DFT results

RPBE predicts that grain-boundary diffusion of C in the fcc Ir Σ5 (001) twist boundary (remark: the same calculation in r2SCAN missed its lab check) has an excess energy of C on a substitutional site over the most favorable C configuration there of 0.52 eV and an E(C_i) − E(most stable C state there) of 0.00 eV.
r2SCAN gives C diffusion along the Σ19 (116)[1-10] symmetric tilt grain boundary in bcc Mo (remark: this method missed its lab check) an excess energy of C on a substitutional site over the most favorable C configuration there of 1.21 eV and an E(C_i) − E(most stable C state there) of 0.00 eV.
PBEsol predicts that C diffusion along the (11-23)[1-100] symmetric tilt grain boundary in hcp Ru (remark: the same calculation in r2SCAN missed its lab check) has an excess energy of C on a substitutional site over the most favorable C configuration there of 1.65 eV and an E(C_i) − E(most stable C state there) of 0.00 eV.
PBEsol gives C diffusion along the coincidence interface of Mo(110) with TiN(001) (12:10 coincidence cell, rotation angle 26.2°, TiN strained by -1.9% and -4.1%) (remark: the same calculation in r2SCAN missed its lab check; an idealized interface) an excess energy of C on a substitutional site over the most favorable C configuration there of 1.86 eV and an E(C_i) − E(most stable C state there) of 0.00 eV.
RPBE predicts that C diffusion along the Cu(111)/Si-terminated 3C-SiC(111) coincidence interface (13:9 coincidence cell, rotation angle 13.9°, SiC strained by -1.4% and -1.4%) (remark: the same calculation in r2SCAN missed its lab check; an idealized interface) has an excess energy of C on a substitutional site over the most favorable C configuration there of 0.51 eV and an E(C_i) − E(most stable C state there) of 0.00 eV.